DFT results

Formula; Symmetry; Theory; Remark; Formation energy [eV per atom]
Zr-Hf-W compound ZrHf2W; P4/mmm, tetragonal; HSE; doubtful: it includes the strain energy of another functional's geometry; 0.21
Ca-Rh-Ni-Sn compound CaRhNiSn2; I-4m2, tetragonal; SevenNet-l3i5 (machine-learned potential); -; -0.49
Cs6Ag3AuI2 (cesium silver gold iodide); I4mm, tetragonal; AM05; -; -0.59
Nb-Al compound NbAl; P21/m, monoclinic; GGA-PBEsol; -; -0.29
Mg-Ni-Cu-Sn compound MgNiCuSn; F-43m, cubic; r²SCAN; -; -0.14
InB3As4; P-4m2, tetragonal; PET-MAD-S 1.6 (machine-learned potential); -; 0.03
MgSc2CSn; P4/mmm, tetragonal; GGA-PBEsol; -; -0.63
Hf-Ag compound HfAg; Pmma, orthorhombic; HSE; -; 0.16
Sr2BN2Br; R-3m, rhombohedral; GGA-PBEsol; -; -1.50
La2PdSi3 (lanthanum palladium silicide); Pmm2, orthorhombic; r²SCAN; -; -0.94
Fe-Co-Ni compound Fe3CoNi; Cmcm, orthorhombic; SOGGA; -; 0.04
ZnSiS3; R-3, rhombohedral; GGA-PBEsol; -; -0.61
Sn5Ge2Si3; R3m, rhombohedral; r²SCAN; -; 0.19
CsAuCl6 (cesium gold chloride); R-3, rhombohedral; r²SCAN; -; -0.79
Mg-W-Pt compound Mg2WPt3; P4/mmm, tetragonal; GGA-PBEsol; -; -0.60
LaYCN2O2; P3m1; HSE; -; -2.28
SnIrF6 (tin iridium fluoride); R-3, rhombohedral; r²SCAN; -; -1.93
Zn2As3Br; C2/c, monoclinic; r2SCAN+D3(BJ)-ATM; -; -0.43
Heusler MnPd2Ge; Fm-3m; HSE; -; -0.62
Sc-Zr-Au compound Sc2Zr2Au; I4/mmm, tetragonal; revTPSS; doubtful: it includes the strain energy of another functional's geometry; -0.29
CaZnP (calcium zinc phosphide); C2/m, monoclinic; MS-PBEl; doubtful: it includes the strain energy of another functional's geometry; -0.75
ScZr4TiSi4 (scandium zirconium titanium silicide); P4/m, tetragonal; WC; doubtful: it includes the strain energy of another functional's geometry; -0.89
LaIrGe (lanthanum iridium germanide); P-6m2, hexagonal; r²SCAN; -; -0.87
TlHSnF6; P1, triclinic; SevenNet-0 (machine-learned potential); -; -2.13